Computed values

| compound | space group | functional | remark | result |
|---|---|---|---|---|
| Ni₉Si | Cmmm | r2SCAN | - | maximum on-site magnetic moment 0.84 μ_B; μ0M 0.57 T; abs(P(EF)) 65 %; energy gain of the FM state over the most stable alternative spin configuration 5 meV per magnetic atom |
| V₅S₉ | P3̄m1 | r2SCAN | - | maximum on-site magnetic moment 1.79 μ_B; μ0M 0.32 T; abs(P(EF)) 95 %; energy gain of the FM state over the most stable alternative spin configuration 6 meV per magnetic atom |
| Ni5Pt4 | C2/m | r2SCAN | the magnetic order is undecided | maximum on-site magnetic moment 1.07 μ_B; abs(P(EF)) 52 %; energy gain of the FM state over the most stable alternative spin configuration 4.9 meV per magnetic atom |
| TiV₇O₁₆ | Pm | r2SCAN | - | maximum on-site magnetic moment 0.82 μ_B; μ0M 0.30 T; abs(P(EF)) 100 %; energy gain of the FM state over the most stable alternative spin configuration 7 meV per magnetic atom |
| NaTi₅O₄ | R3m | r²SCAN+rVV10 | - | maximum on-site magnetic moment 0.33 μ_B; μ0M 0.04 T; abs(P(EF)) 38 %; energy gain of the FM state over the most stable alternative spin configuration 19 meV per magnetic atom |
| CaGd₃Tb₄N₈ | R3̄m | r2SCAN | 4f moments left out | maximum on-site magnetic moment 6.90 μ_B; μ0M 0.97 T; abs(P(EF)) 86 %; energy gain of the FM state over the most stable alternative spin configuration 22 meV per magnetic atom |
| GdAl23Si6O48 | Pm | r2SCAN | the magnetic order is undecided | maximum on-site magnetic moment 6.75 μ_B; μ0M 0.11 T; energy gain of the FM state over the most stable alternative spin configuration 0.0 meV per magnetic atom |
| GdY7Si8O28 | P1 | r2SCAN | the magnetic order is undecided | maximum on-site magnetic moment 6.85 μ_B; μ0M 0.14 T; energy gain of the FM state over the most stable alternative spin configuration 0.0 meV per magnetic atom |